DFT results

crystal; symmetry; method; remark; result
Ba2HfTiO6; Fm-3m; r²SCAN; -; electronic permittivity by r2SCAN 5.04
Cs3Ga2AlTe6; I-4m2; r2SCAN+rVV10; -; "density 5.12 g/cm³; energy above competing phases 74 meV/atom; cohesive energy 3.12 eV/atom"
ordered Zr0.5Ti1.5C; P-3m1; r²SCAN; the magnetic order is undecided; "largest atomic moment 0.05 μB; magnetisation 0.06 T; size of the spin polarisation at Fermi level 8 %"
Sc3Ti13C8; P-3m1; r²SCAN; -; "shear modulus 68 GPa; Young's modulus 174 GPa"